First-principles data

InSbF6 in R-3, rhombohedral; r2SCAN (remark: doubtful: two programs disagree under PBEsol); electron band mass 0.86 mₑ
anatase TiO2 in I41/amd, +2.25% shear strain between [001] and [100]; mBEEF; electron band mass 0.66 mₑ [observed: unstrained TiO2 (anatase, I41/amd): electron mass 1 m_e (smallest effective mass, slightly oxygen-deficient)]
MgZnSn2P4O16 in C2/m, monoclinic; PBEsol; electron band mass 0.48 mₑ
CIN in Pmmn; HSE06+D3; electron band mass 1.17 mₑ
Cs2InH5 in P4/mmm, tetragonal; r2SCAN; electron band mass 0.42 mₑ
zirconium trisulphide (ZrS3) in P21/m, monoclinic, shear strain of +4.5% between the [001] and [010] directions; r2SCAN; electron band mass 0.73 mₑ
LaSnSbO6 in P-31m, trigonal; r2SCAN; electron band mass 0.57 mₑ
Ba2HfZrF12 in C222, orthorhombic, ε_biax = +1% in the (100) plane; PBEsol (remark: doubtful); electron band mass 8.08 mₑ
ilmenite-type magnesium metagermanate; PBEsol; electron band mass 0.33 mₑ
XeC2O4F2 in C2/m, monoclinic, external pressure of 0.5 GPa; HSE06+D3(BJ); electron band mass 2.05 mₑ
In4AlP2Sb3 in C2, monoclinic; PBEsol (remark: doubtful: the gap is so narrow that the bands may be inverted); electron band mass 0.03 mₑ
Ga2Zn2O5 in P-3m1, trigonal; AM05; electron band mass 0.24 mₑ